{"formula": "F on O's site in amorphous InGaZnO4 (cooled at 3 K/ps)", "xc": "DD-PBE0", "remark": "a learned potential made the glass; not checked against measurements; a lower hop is often missed; one hop doesn't show how mobile it is", "standard deviation over sites of the lowest single-hop barrier (charge +1, F moves to another place) [eV]": 0.71}
{"formula": "F interstitial in amorphous Ga-Zn-O (Ga:Zn = 2:1)", "xc": "r²SCAN", "remark": "a learned potential made the glass; not checked against measurements; a lower hop is often missed; one hop doesn't show how mobile it is", "standard deviation over sites of the lowest single-hop barrier (charge -1, F moves to another place) [eV]": 0.32}
{"formula": "H interstitial in amorphous In-Al-O (In:Al = 2:1)", "xc": "HISS", "remark": "a learned potential made the glass; not checked against measurements; in r2SCAN it would probably ionise first at some sites", "standard deviation over sites of the lowest single-hop barrier (charge -1, H moves among the metals) [eV]": 0.36}
{"formula": "F_i in a-In-Ga-Zn-O (In:Ga:Zn = 1:3:6)", "xc": "HSE06 (relaxed in HSE06)", "remark": "a learned potential made the glass; not checked against measurements; a lower hop is often missed; one hop doesn't show how mobile it is", "standard deviation over sites of the lowest single-hop barrier (charge -1, F moves to another place) [eV]": 0.46}
{"formula": "oxygen vacancy in amorphous tin–zinc oxide (Sn:Zn atomic ratio 1:1)", "xc": "DD-PBE0", "remark": "a learned potential made the glass; not checked against measurements; in r2SCAN it would probably ionise first at most sites; a larger cell would probably lower r2SCAN's barrier at most sites", "standard deviation over sites of the lowest single-hop barrier (charge 0, the vacancy moves) [eV]": 0.57}
{"formula": "interstitial fluorine in amorphous In2O3", "xc": "HSE", "remark": "a learned potential made the glass; not checked against measurements; a lower hop is often missed; one hop doesn't show how mobile it is", "standard deviation over sites of the lowest single-hop barrier (charge -1, F moves to another place) [eV]": 0.38}
{"formula": "H in an interstitial position in amorphous In-Ga-Sn-Zn oxide (In:Ga:Sn:Zn = 2:1:1:2)", "xc": "HSE06 (relaxed in HSE06)", "remark": "a learned potential made the glass; not checked against measurements", "standard deviation over sites of the lowest single-hop barrier (charge +1, the proton moves to another O) [eV]": 0.26}
{"formula": "F on O's site in amorphous In-Ga-Zn oxide (In:Ga:Zn = 4:1:1)", "xc": "DD-PBE0", "remark": "a learned potential made the glass; not checked against measurements; a lower hop is often missed; one hop doesn't show how mobile it is", "standard deviation over sites of the lowest single-hop barrier (charge +1, F moves to another place) [eV]": 0.56}
{"formula": "an O vacancy holding one H in amorphous In-W oxide (In:W = 14:1)", "xc": "HSE06 (relaxed in HSE06)", "remark": "a learned potential made the glass; not checked against measurements; only 6 of 12 sites gave a value; in r2SCAN it would probably ionise first at most sites", "standard deviation over sites of the lowest single-hop barrier (charge +1, from H on metal to a hydroxyl) [eV]": 0.15}
{"formula": "missing oxygen atom in amorphous In-Mg-Zn oxide with In, Mg and Zn in the atomic ratio 3:1:2", "xc": "HSE06 (relaxed in HSE06)", "remark": "a learned potential made the glass; not checked against measurements", "standard deviation over sites of the lowest single-hop barrier (charge +2, the vacancy moves) [eV]": 0.31}
{"formula": "interstitial H in amorphous In-Ge oxide (In:Ge = 5:1)", "xc": "HSE", "remark": "a learned potential made the glass; not checked against measurements", "standard deviation over sites of the lowest single-hop barrier (charge +1, the proton moves to another O) [eV]": 0.30}
{"formula": "O_i in a-In-Ga-Zn-O (In:Ga:Zn = 5:1:6)", "xc": "HSE06 (relaxed in HSE06)", "remark": "a learned potential made the glass; not checked against measurements; it may sooner change its charge at most sites; a lower hop is often missed", "standard deviation over sites of the lowest single-hop barrier (charge 0, the O-O bond passes to another pair of O) [eV]": 0.34}
{"formula": "H interstitial in amorphous In-Hf-O (In:Hf = 5:1)", "xc": "HSE06 (relaxed in HSE06)", "remark": "a learned potential made the glass; not checked against measurements; in r2SCAN it would probably ionise first at some sites", "standard deviation over sites of the lowest single-hop barrier (charge -1, H moves among the metals) [eV]": 0.35}
{"formula": "F_O in amorphous In-Ga oxide (In:Ga = 1:1)", "xc": "DD-PBE0", "remark": "a learned potential made the glass; not checked against measurements; a lower hop is often missed; one hop doesn't show how mobile it is", "standard deviation over sites of the lowest single-hop barrier (charge +1, F moves to another place) [eV]": 0.72}
{"formula": "interstitial O in amorphous In-Ga-Zn oxide (In:Ga:Zn = 1:1:2)", "xc": "HSE", "remark": "a learned potential made the glass; not checked against measurements; it may sooner change its charge at some sites; a lower hop is often missed", "standard deviation over sites of the lowest single-hop barrier (charge -2, the spare oxide ion moves on) [eV]": 0.39}
{"formula": "O_i in a-In-Ga-Zn-O (In:Ga:Zn = 4:2:3)", "xc": "HSE06 (relaxed in HSE06)", "remark": "a learned potential made the glass; not checked against measurements; it may sooner change its charge at most sites; a lower hop is often missed", "standard deviation over sites of the lowest single-hop barrier (charge 0, the O-O bond passes to another pair of O) [eV]": 0.23}
{"formula": "F_O in amorphous In-Zn oxide (In:Zn = 5:1)", "xc": "DD-PBE0", "remark": "a learned potential made the glass; not checked against measurements; a lower hop is often missed; one hop doesn't show how mobile it is; the sites that gave a value needn't be typical", "standard deviation over sites of the lowest single-hop barrier (charge +1, F moves to another place) [eV]": 0.52}
{"formula": "H_O in a-InTiO (In:Ti = 5:1)", "xc": "HISS", "remark": "a learned potential made the glass; not checked against measurements; in r2SCAN it would probably ionise first at some sites", "standard deviation over sites of the lowest single-hop barrier (charge +1, from H on metal to a hydroxyl) [eV]": 0.53, "standard deviation over sites of the lowest single-hop barrier (charge +1, H moves among the metals) [eV]": 0.77}
{"formula": "missing oxygen atom in amorphous In-Sn-Zn oxide with In, Sn and Zn in the atomic ratio 1:1:1", "xc": "HISS", "remark": "a learned potential made the glass; not checked against measurements", "standard deviation over sites of the lowest single-hop barrier (charge +2, the vacancy moves) [eV]": 0.36}